Computed values

Task: estimate the DFT (r2SCAN) result for Ti6TaIr5 (Immm).
Answer: tantalum electric field gradient (Vzz) 6.81 ×10²¹ V/m², asymmetry parameter η of the Ta EFG tensor 0.65, Ta quadrupolar coupling magnitude 522 MHz and highest Ta NQR frequency 107 MHz

Task: estimate the r2SCAN+rVV10 result for BaAgScSe3 (P21/m).
Answer: scandium electric field gradient (Vzz) -1.46 ×10²¹ V/m², asymmetry parameter η of the Sc EFG tensor 0.77, Sc quadrupolar coupling magnitude 7.79 MHz and highest Sc NQR frequency 1.56 MHz

Task: estimate the DFT (r2SCAN) result for Ni3Al15Ge4 (Im-3m).
Answer: nickel electric field gradient (Vzz) 0.53 ×10²¹ V/m², asymmetry parameter η of the Ni EFG tensor 0.00, Ni quadrupolar coupling magnitude 2.07 MHz, highest Ni NQR frequency 1.04 MHz, germanium electric field gradient (Vzz) 6.47 ×10²¹ V/m² and asymmetry parameter η of the Ge EFG tensor 0.00

Task: estimate the DFT (r2SCAN) result for Ti5NbBi2 (P-4m2).
Answer: niobium electric field gradient (Vzz) 0.84 ×10²¹ V/m², asymmetry parameter η of the Nb EFG tensor 0.00, Nb quadrupolar coupling magnitude 6.48 MHz, highest Nb NQR frequency 1.08 MHz, bismuth electric field gradient (Vzz) 2.23 ×10²¹ V/m² and asymmetry parameter η of the Bi EFG tensor 0.11

Q: What does DFT (r2SCAN) give for CaCu10In (No. 47)?
A: The calcium electric field gradient (Vzz) is 2.44 ×10²¹ V/m², the asymmetry parameter η of the Ca EFG tensor is 0.07, the Ca quadrupolar coupling magnitude is 2.41 MHz, the highest Ca NQR frequency is 0.516 MHz, the indium electric field gradient (Vzz) is 14.0 ×10²¹ V/m² and the asymmetry parameter η of the In EFG tensor is 0.03.

Task: estimate the r2SCAN+rVV10 result for Rb2TeSe2 (No. 36).
Answer: tellurium electric field gradient (Vzz) -93.9 ×10²¹ V/m², asymmetry parameter η of the Te EFG tensor 0.24, selenium electric field gradient (Vzz) 48.3 ×10²¹ V/m² and asymmetry parameter η of the Se EFG tensor 0.07

Task: estimate the r2SCAN+rVV10 result for La8P3Te4Se (R-3m).
Answer: phosphorus electric field gradient (Vzz) -0.33 ×10²¹ V/m², asymmetry parameter η of the P EFG tensor 0.86, selenium electric field gradient (Vzz) 0.40 ×10²¹ V/m² and asymmetry parameter η of the Se EFG tensor 0.00

Q: What does DFT (r2SCAN) give for InGeO3 (No. 162)?
A: The indium electric field gradient (Vzz) is 2.28 ×10²¹ V/m², the asymmetry parameter η of the In EFG tensor is 0.00, the In quadrupolar coupling magnitude is 42.6 MHz, the highest In NQR frequency is 7.10 MHz, the germanium electric field gradient (Vzz) is -6.13 ×10²¹ V/m² and the asymmetry parameter η of the Ge EFG tensor is 0.00.

Task: estimate the DFT (r2SCAN) result for Sr5Zn2Al (I4/mcm).
Answer: zinc electric field gradient (Vzz) -1.89 ×10²¹ V/m², asymmetry parameter η of the Zn EFG tensor 0.83, Zn quadrupolar coupling magnitude 5.59 MHz, highest Zn NQR frequency 1.52 MHz, aluminum electric field gradient (Vzz) 0.68 ×10²¹ V/m² and asymmetry parameter η of the Al EFG tensor 0.00

Task: estimate the r2SCAN+rVV10 result for C14H19NO5 (No. 1).
Answer: nitrogen electric field gradient (Vzz) -8.85 ×10²¹ V/m², asymmetry parameter η of the N EFG tensor 0.12, N quadrupolar coupling magnitude 4.37 MHz and highest N NQR frequency 3.41 MHz

Task: estimate the DFT (r2SCAN) result for Mg2Rh4Ga3 (No. 12).
Answer: magnesium electric field gradient (Vzz) 1.31 ×10²¹ V/m², asymmetry parameter η of the Mg EFG tensor 0.22, Mg quadrupolar coupling magnitude 6.28 MHz and highest Mg NQR frequency 1.87 MHz

Q: What does DFT (r2SCAN) give for SrIrF6 (No. 148)?
A: The strontium electric field gradient (Vzz) is -0.83 ×10²¹ V/m², the asymmetry parameter η of the Sr EFG tensor is 0.00, the Sr quadrupolar coupling magnitude is 6.12 MHz, the highest Sr NQR frequency is 1.02 MHz, the fluorine electric field gradient (Vzz) is 16.5 ×10²¹ V/m² and the asymmetry parameter η of the F EFG tensor is 0.20.

Task: estimate the DFT (r2SCAN) result for Ti2V3Ru (No. 166).
Answer: titanium electric field gradient (Vzz) -1.64 ×10²¹ V/m², asymmetry parameter η of the Ti EFG tensor 0.00, Ti quadrupolar coupling magnitude 9.81 MHz, highest Ti NQR frequency 2.10 MHz, vanadium electric field gradient (Vzz) 0.65 ×10²¹ V/m² and asymmetry parameter η of the V EFG tensor 0.57

Q: What does r2SCAN+U give for TlFeO3 (Pnma)?
A: The thallium electric field gradient (Vzz) is -16.2 ×10²¹ V/m², the asymmetry parameter η of the Tl EFG tensor is 0.20, the iron electric field gradient (Vzz) is 2.73 ×10²¹ V/m² and the asymmetry parameter η of the Fe EFG tensor is 0.29.

Task: estimate the DFT (r2SCAN) result for Na3OBr (No. 221).
Answer: sodium electric field gradient (Vzz) -4.48 ×10²¹ V/m², asymmetry parameter η of the Na EFG tensor 0.00, Na quadrupolar coupling magnitude 11.3 MHz, highest Na NQR frequency 5.63 MHz, oxygen electric field gradient (Vzz) 0.00 ×10²¹ V/m² and bromine electric field gradient (Vzz) 0.00 ×10²¹ V/m²

Q: What does DFT (r2SCAN) give for CaYO(BO3) (No. 62)?
A: The boron electric field gradient (Vzz) is 2.73 ×10²¹ V/m², the asymmetry parameter η of the B EFG tensor is 0.01, the B quadrupolar coupling magnitude is 2.68 MHz and the highest B NQR frequency is 1.34 MHz.

Task: estimate the DFT (r2SCAN) result for Sr2NiZn3 (No. 25).
Answer: nickel electric field gradient (Vzz) 2.03 ×10²¹ V/m², asymmetry parameter η of the Ni EFG tensor 0.28, Ni quadrupolar coupling magnitude 7.95 MHz and highest Ni NQR frequency 4.03 MHz

Q: What does DFT (r2SCAN) give for Y5Mg4Al4 (I4/m)?
A: The magnesium electric field gradient (Vzz) is 1.06 ×10²¹ V/m², the asymmetry parameter η of the Mg EFG tensor is 0.36, the Mg quadrupolar coupling magnitude is 5.12 MHz, the highest Mg NQR frequency is 1.50 MHz, the aluminum electric field gradient (Vzz) is 1.12 ×10²¹ V/m² and the asymmetry parameter η of the Al EFG tensor is 0.56.

Task: estimate the DFT (r2SCAN) result for Na4Sc3US8 (No. 166).
Answer: scandium electric field gradient (Vzz) 0.70 ×10²¹ V/m², asymmetry parameter η of the Sc EFG tensor 0.73, Sc quadrupolar coupling magnitude 3.75 MHz and highest Sc NQR frequency 0.758 MHz

Q: What does DFT (r2SCAN) give for La2In5Ge (No. 55)?
A: The lanthanum electric field gradient (Vzz) is 4.11 ×10²¹ V/m², the asymmetry parameter η of the La EFG tensor is 0.12, the La quadrupolar coupling magnitude is 20.5 MHz, the highest La NQR frequency is 4.38 MHz, the germanium electric field gradient (Vzz) is 17.7 ×10²¹ V/m² and the asymmetry parameter η of the Ge EFG tensor is 0.25.

Task: estimate the r2SCAN+U result for TlGaUCl6 (P-31c).
Answer: chlorine electric field gradient (Vzz) -3.89 ×10²¹ V/m², asymmetry parameter η of the Cl EFG tensor 0.75, Cl quadrupolar coupling magnitude 7.69 MHz and highest Cl NQR frequency 4.19 MHz

Q: What does r2SCAN+rVV10 give for RbAg2SbS4 (No. 154)?
A: The antimony electric field gradient (Vzz) is 1.05 ×10²¹ V/m², the asymmetry parameter η of the Sb EFG tensor is 0.28, the Sb quadrupolar coupling magnitude is 13.8 MHz and the highest Sb NQR frequency is 4.08 MHz.

Task: estimate the DFT (r2SCAN) result for Ba2Pd6GeB (R-3m).
Answer: boron electric field gradient (Vzz) 0.25 ×10²¹ V/m², asymmetry parameter η of the B EFG tensor 0.00, B quadrupolar coupling magnitude 0.243 MHz and highest B NQR frequency 0.121 MHz

Task: estimate the r2SCAN+rVV10 result for C4H4N2OS (No. 14).
Answer: oxygen electric field gradient (Vzz) -12.4 ×10²¹ V/m², asymmetry parameter η of the O EFG tensor 0.74, O quadrupolar coupling magnitude 7.69 MHz, highest O NQR frequency 2.13 MHz, sulfur electric field gradient (Vzz) 18.7 ×10²¹ V/m² and asymmetry parameter η of the S EFG tensor 0.89